First-principles data

Compound & System & Method & Remark & Lower limit of log10 of the uptake rate on TiN(100) over that on SiO2 (250 °C) & Lower limit of log10 of the uptake rate on TiN(100) over that on SiO2 (400 °C) & Upper limit of log10 of the uptake rate on TiN(100) over that on SiO2 (250 °C) & Upper limit of log10 of the uptake rate on TiN(100) over that on SiO2 (400 °C) \\
\hline
bare TiN(100) vs. amorphous SiO$_{2}$ (4.1 OH nm⁻²) & initial uptake of MoCl5 after the inhibitor butyltrihydroxysilane (100 Pa; a layer with a one-molecule gap in each cell wherever it stays), 10 Pa precursor partial pressure & transition-state theory on optB88-vdW//r²SCAN+rVV10 (no better than guessing on published processes) & r2SCAN+rVV10 missed its lab check on sticking probabilities; first steps on ideal surfaces, not a film's selectivity; one patch of a glass that a learned potential made; the limits are for a further step that takes 1 s or no time; the slab has a lower form; this approach missed its lab check on selectivity; uptake on SiO2 is rough; uptake on TiN(100) may be too low & -9.8 & -8.1 & 0.5 & 1.0 \\